Crystal & Space group & Case & Theory & Remark & Maximum zone-center phonon frequency (no LO-TO splitting) [cm⁻¹] & measured \\
\hline
ordered Cs1.5Rb0.5AgBi & Pm & - & r²SCAN & without LO-TO splitting & 163 & - \\
TiNb2Al9 & Fmmm & at 2.5 GPa & GGA-PBEsol & without LO-TO splitting & 392 & - \\
ZrSc2MgO & P4/mmm & - & GGA-PBEsol & without LO-TO splitting & 469 & - \\
ZrAg2 & I4/mmm & - & GGA-PBEsol & without LO-TO splitting & 193 & - \\
cuprite Cu2O & - & - & GGA-PBEsol & without LO-TO splitting & 652 & highest zone-centre phonon = 79 meV, or 637 cm⁻¹ (Γ4- (Γ15-) mode) \\
TiHf2N & P6_3/mmc & - & r²SCAN & without LO-TO splitting & 487 & - \\
Ba4H4ICl3 & I4mm & - & r²SCAN & without LO-TO splitting & 883 & - \\
Heusler AlCu2Ti & - & - & HSE & without LO-TO splitting & 290 & - \\
ZnNiTe & P4/nmm & - & GGA-PBEsol & without LO-TO splitting & 187 & - \\
Ni2Cl5F3 & Cm & - & HSE & not the ground state; doubtful; without LO-TO splitting & 569 & - \\
ordered Mg0.4Cd0.6S & R3m & +1.5% biaxial strain in the (0001) plane, other dimensions held & r²SCAN & without LO-TO splitting & 380 & - \\
BiAgSrBa & F-43m & - & MACE-MPA-0 (machine-learned potential) & without LO-TO splitting & 86 & - \\
Heusler GaFe2Mn & - & - & PET-OMat-S (machine-learned potential) & not the ground state; without LO-TO splitting & 269 & - \\
PdCu4Bi & F-43m & - & HSE & without LO-TO splitting & 282 & - \\
Pd3Ti2ZrSi3 & P3m1 & - & PET-OMat-S (machine-learned potential) & without LO-TO splitting & 310 & - \\
Cu3AuPd2 & P4/mmm & - & DFT-LDA & without LO-TO splitting & 230 & - \\
Na2CaCl4 & C2/m & - & GGA-PBEsol & without LO-TO splitting & 265 & - \\
ordered NaBa0.5Sr0.5Bi & P-4m2 & - & HISS & without LO-TO splitting & 158 & - \\
TaAg3SSe3 & R3m & -1.5% biaxial strain in the (0001) plane & GGA-PBEsol & without LO-TO splitting & 379 & - \\
AgLaO2 & R-3m & - & GGA-PBEsol & without LO-TO splitting & 580 & - \\
SnZnCu2SeTe3 & Cm & +3% biaxial strain in the (001) plane & r²SCAN & without LO-TO splitting & 195 & - \\
CoRhBaP2 & I-4m2 & on the lattice of BaRhCoAs2 & PET-OMat-S (machine-learned potential) & without LO-TO splitting & 350 & - \\
GaCuPd4As & P4/mmm & - & SevenNet-0 (machine-learned potential) & without LO-TO splitting & 185 & - \\
InAlZn2 & P4/mmm & - & BEEF-vdW & without LO-TO splitting & 210 & - \\